With HSE06 ΔSCF on r2SCAN geometries, we obtain for an O atom (neighbours Ga at 1.82 Å (which has 4 O), Zn at 1.89 Å (4 O), Zn at 1.90 Å (5 O)) in amorphous InGaZnO4 of low density (5.53 g/cm³) (defect-free, quenched sample 6) (remark: not checked against measurements; a learned potential made the glass) a core-level O 1s binding-energy shift (relative to its element's mean in the defect-free film) of -0.33 eV.